Calculated properties

| crystal | symmetry | system | method | result | expt. |
|---|---|---|---|---|---|
| Cd7S4TeSe2 | Cm | - | BLYP+D3(BJ) | theoretical E_gap 0.45 eV | - |
| BrClH2K4 | No. 10 | biaxially strained by -3% in the (001) plane | PET-OMat-S (machine-learned potential) | minimum optical phonon frequency ω_min at the Γ point (imaginary modes negative) 58.17 1/cm | - |
| CuNiP | F-43m | - | GGA-PBEsol | ΔHf -0.30 eV per atom | - |
| BrK | No. 136 | - | GGA-PBEsol | ρ 1.954 g/cm3; average nearest-neighbor distance ⟨dNN⟩ 3.155 Å; a-axis length 8.641 Å; cell parameter along the c axis 5.417 Å; mean K-site bond distance (CN = 4) 3.166 Å | BrK (cubic, Fm-3m): density = 2.75 g/cm³ (specific gravity) |